First-principles data

Q: What does vdW-DF3-opt1 give for CsMg$_{4}$PAs$_{2}$ (space group No. 123) (remark: without LO-TO splitting)?
A: The maximum zone-center phonon frequency (no LO-TO splitting) is 319 cm⁻¹.

Q: What does r2SCAN give for Cs$_{2}$BaSn$_{2}$Te$_{4}$ (space group No. 12) (remark: without LO-TO splitting)?
A: The maximum zone-center phonon frequency (no LO-TO splitting) is 160 cm⁻¹.

Task: estimate the r2SCAN result for InAl$_{2}$As$_{3}$ (space group No. 44) (-1.2% isotropic strain within the (001) plane) (remark: without LO-TO splitting).
Answer: maximum zone-center phonon frequency (no LO-TO splitting) 363 cm⁻¹

Task: estimate the PET-OMAD-S (machine-learned potential) result for Ta$_{3}$Nb$_{4}$ (space group No. 139) (-1.6% isotropic strain within the (001) plane) (remark: without LO-TO splitting).
Answer: maximum zone-center phonon frequency (no LO-TO splitting) 201 cm⁻¹

Task: estimate the PET-OMat-S+D3(BJ) (machine-learned potential) result for Cd$_{3}$ZnSTe$_{3}$ (space group No. 156) (remark: without LO-TO splitting).
Answer: maximum zone-center phonon frequency (no LO-TO splitting) 269 cm⁻¹

Q: What does PBEsol give for Na$_{2}$SrPbCl$_{6}$ (space group No. 146) (constrained to the Na$_{2}$SrPbBr$_{6}$ lattice) (remark: without LO-TO splitting)?
A: The maximum zone-center phonon frequency (no LO-TO splitting) is 201 cm⁻¹.

Task: estimate the PET-OMat-S (machine-learned potential) result for Ca$_{2}$GaSn (space group No. 123) (remark: without LO-TO splitting).
Answer: maximum zone-center phonon frequency (no LO-TO splitting) 206 cm⁻¹

Task: estimate the PET-MAD-S 1.6 (machine-learned potential) result for Li$_{2}$CdSn (space group No. 216) (remark: without LO-TO splitting).
Answer: maximum zone-center phonon frequency (no LO-TO splitting) 289 cm⁻¹

Task: estimate the r2SCAN result for Ba$_{2}$Sb$_{2}$O$_{7}$ (space group No. 74) (remark: without LO-TO splitting).
Answer: maximum zone-center phonon frequency (no LO-TO splitting) 735 cm⁻¹

Task: estimate the r2SCAN result for A15 Nb$_{3}$Au (remark: without LO-TO splitting).
Answer: maximum zone-center phonon frequency (no LO-TO splitting) 215 cm⁻¹

Q: What does r2SCAN give for Pb$_{2}$Ti$_{3}$O$_{8}$ (space group No. 12) (+1% isotropic strain within the (010) plane) (remark: without LO-TO splitting)?
A: The maximum zone-center phonon frequency (no LO-TO splitting) is 679 cm⁻¹.

Task: estimate the PBEsol result for In$_{4}$AlAsSb$_{4}$ (space group No. 160) (remark: without LO-TO splitting).
Answer: maximum zone-center phonon frequency (no LO-TO splitting) 307 cm⁻¹